r²SCAN molecular dynamics gives the recoil ejection of Cl from the surface of initially clean Al(111) surface with Cl at a coverage of 7.3 × 10¹⁴ cm⁻² (one trajectory with 6.661 eV imparted along the outward normal to the topmost atom, Cl, held to the surface by 1 Cl-Al bond, 0.83 nm² surface cell at 0 K) a maximum force opposing ejection of the Cl atom of 3.06 eV/Å, an upward shift of the chlorine atom where the force is largest of 0.61 Å, a trajectory angle to the surface normal upon detachment of the chlorine of 4 degrees, a kinetic energy of Cl parallel to the surface at the moment of escape of 0.01 eV, a kinetic energy of the substrate when Cl clears the surface of 0.71 eV and a maximum slab-atom displacement d_max as the Cl clears the surface of 0.58 Å.